DFT results

Formula; Symmetry; System; Method; Remark; E_form [eV]
La3Y2Sn3; P63/mcm; neutral Y-on-Sn antisite, 32-atom cell, from the pure elements; HSE06; doubtful: it includes the strain energy of another functional's geometry; 3.30
PtSSe3Ta; P3m1, No. 156; neutral H_i, 24-atom simulation cell, with respect to the elemental phases; r2SCAN+D3(BJ); -; 0.27
La2O2Zn; I4/mmm, No. 139; neutral V_O, 25-atom simulation cell, with respect to the elemental phases; SOGGA11; doubtful: it includes the strain energy of another functional's geometry; 4.89
As2In3Sb; P-3m1, No. 164; neutral V_In (next to 6 As), 24-atom simulation cell, with respect to the elemental phases; PET-MAD-S 1.6 (machine-learned potential); doubtful; 1.61
BaYZn2Ge2; P63/mmc; neutral Y vacancy, 36-atom cell, from the pure elements; HSE06; doubtful: it includes the strain energy of another functional's geometry; 3.00
VRuMo2O10; P4; neutral O vacancy (next to 2 Ru), 28-atom cell, from the pure elements; r2SCAN; doubtful; 3.65
BaAlBO3F2; P63/m; neutral Al vacancy, 48-atom cell, from the pure elements; PBEsol; -; 12.55
Pt3Pd4Au; C2/m; neutral Au-on-Pt antisite (next to 8 Pd and 4 Pt), 32-atom cell, from the pure elements; HSE06; doubtful: it includes the strain energy of another functional's geometry; 0.07
CaGa2PdPt; I-4m2, No. 119; neutral V_Pd, 25-atom simulation cell, with respect to the elemental phases; r2SCAN; -; 1.25
Cd3Se2Te2Zn; Pmm2, No. 25; neutral Cd_Zn, 32-atom simulation cell, with respect to the elemental phases; PBEsol; -; 0.04
HgO; C2/c, No. 15; neutral V_Hg, mercury-rich, 36 atoms/cell; LDA; doubtful: it includes the strain energy of another functional's geometry; 2.18
BaFeO4Sr; Cmcm, No. 63; neutral V_Sr, 28-atom simulation cell, with respect to the elemental phases; HSE06; doubtful: it includes the strain energy of another functional's geometry; 7.66
CoCu4Ni3; P4mm, No. 99; neutral V_Co, 32-atom simulation cell, with respect to the elemental phases; r2SCAN; -; 1.38
Au2Bi4Rh; C2/m, No. 12; neutral Au_Rh, 28-atom simulation cell, with respect to the elemental phases; HSE06; doubtful: it includes the strain energy of another functional's geometry; 0.86
CeIrAlH2; P63/mmc; neutral C interstitial, 30-atom cell, from the pure elements; r2SCAN; doubtful: it includes the strain energy of another functional's geometry; 1.93
AuCdRbS2; Pcca, No. 54; neutral Au_Cd, 40-atom simulation cell, with respect to the elemental phases; PBEsol; -; 1.83